Calculated properties

PBEsol run on Pt3Sb2 (Ibam), (010) surface, 11.0 Å film finished: E_surf = 0.79 J m-2
r2SCAN run on Cd2 Mg2 S5 Zn1 (No. 8), (0 1 0) surface plane, 8.0 Å thick film finished: E_surf = 0.54 J m-2
PBEsol run on Ba2 Mg1 P2 (No. 36), (1 0 0) surface plane, 6.6 Å thick film finished: E_surf = 0.92 J m-2
PBEsol run on Co4NiCu (P3m1), (11-20) surface, 7.4 Å film finished: E_surf = 2.76 J m-2
r2SCAN run on Cd1 S1 Te2 Zn2 (No. 119), (1 0 0) surface plane, 4.2 Å thick film finished: E_surf = 0.25 J m-2
r2SCAN+rVV10+SOC run on Al4 Mg1 Y1 (No. 164), (10-10) surface plane, 9.5 Å thick film (remark: doubtful: it includes the strain energy of another functional's geometry) finished: E_surf = 1.19 J m-2
HSE06 run on Cr2RhN (R3m), (11-20) surface, 5.4 Å film (remark: doubtful: it includes the strain energy of another functional's geometry) finished: E_surf = 2.30 J m-2
r2SCAN run on Sc3Zr2Co2 (C2/m), (001) surface, 22.3 Å film finished: E_surf = 1.54 J m-2
SevenNet-0 (machine-learned potential) run on As1 In2 Sb1 (No. 129), (1 0 0) surface plane, 11.3 Å thick film finished: E_surf = 0.13 J m-2
HSE12 run on CuPdBiSe3 (P212121), (010) surface, 7.9 Å film (remark: doubtful: it includes the strain energy of another functional's geometry) finished: E_surf = 0.53 J m-2
r2SCAN run on Ba2 S6 Th1 (No. 137), (1 0 0) surface plane, 5.5 Å thick film finished: E_surf = 0.47 J m-2
rev-vdW-DF2 run on BaSn5Te6 (C2/m), (010) surface, 13.6 Å film (remark: doubtful: it includes the strain energy of another functional's geometry) finished: E_surf = 0.42 J m-2
r2SCAN run on Ga2 In2 Ir1 Sr1 (No. 51), (0 0 1) surface plane, 7.3 Å thick film finished: E_surf = 0.85 J m-2
HSEsol+SOC run on Ba1 Br1 H1 O1 (No. 62), (0 1 0) surface plane, 6.5 Å thick film (remark: doubtful: it includes the strain energy of another functional's geometry) finished: E_surf = 0.36 J m-2
PBEsol run on post-perovskite calcium iridate, (1 1 0) surface plane, 6.0 Å thick film finished: E_surf = 1.39 J m-2
PBEsol run on Al1 Co2 Ni1 (No. 119), (1 0 0) surface plane, 7.3 Å thick film finished: E_surf = 2.57 J m-2